{"formula": "monoclinic SnSiGe4C6", "sg": "Cm", "xc": "r2SCAN", "hole mass (harmonic mean over directions) [m_e]": 0.387, "energy of mixing from SnSi5C6 and SnGe5C6 in the Cm structure [meV/atom]": 11.44}
{"formula": "tetragonal CuBaTeF", "sg": "P4/nmm", "case": "(100) facet, t_film = 8.6 Å", "xc": "SevenNet-l3i5 (machine-learned potential)", "surface energy [J/m2]": 0.24}
{"formula": "trigonal Ti3CN2", "sg": "P-3m1", "case": "Mo substitutional on Ti (next to 6 N), 16.7% Mo-doped", "xc": "PBE", "density of states within about 0.4 eV of the Fermi level [states/eV per atom]": 0.388}
{"formula": "tetragonal TaAs", "sg": "I41md", "case": "(110) facet, t_film = 3.6 Å", "xc": "r2SCAN", "mean distance to the nearest neighbour [Å]": 2.555, "distance between the film's outermost nuclei [Å]": 3.040, "shortest distance between two atoms [Å]": 2.538}
{"formula": "scheelite-type ZrGeO4", "case": "(001) facet, t_film = 10.5 Å", "xc": "PBEsol", "calculated band gap [eV]": 3.88}
{"formula": "hexagonal ordered W0.25Mo0.75N", "sg": "P-6m2", "case": "Cl substitutional on N (next to 6 Mo), on 1 of 16 sublattice sites", "xc": "LDA", "substitution energy [eV]": 4.70}
{"formula": "rhombohedral ordered Mg0.5Zn0.5O", "sg": "R-3m", "case": "(10-10) facet, t_film = 4.3 Å", "xc": "PBEsol", "ionization energy [eV]": 4.10}
{"formula": "orthorhombic Al2InAs3", "sg": "Imm2", "case": "(010) facet, t_film = 12.4 Å", "xc": "PBEsol+D3(BJ)", "remark": "doubtful: it includes the strain energy of another functional's geometry", "surface energy [J/m2]": 1.04}
{"formula": "orthorhombic Pb3Se2Te", "sg": "Immm", "case": "(001) facet, t_film = 13.2 Å", "xc": "LAK", "remark": "doubtful: it includes the strain energy of another functional's geometry", "surface energy [J/m2]": 0.25}
{"formula": "orthorhombic Al3GaSb2As2", "sg": "Amm2", "xc": "optB88-vdW", "remark": "doubtful", "mean electron effective mass [m_e]": 0.07}
{"formula": "trigonal Sc3In3Ga2BAl3N12", "sg": "P3", "xc": "PBEsol", "volume [Å³/atom]": 12.2}
{"formula": "tetragonal ordered Hf0.5Zr0.5O2", "sg": "I41/a", "xc": "GW (G0W0 from PBEsol)", "calculated band gap [eV]": 5.99}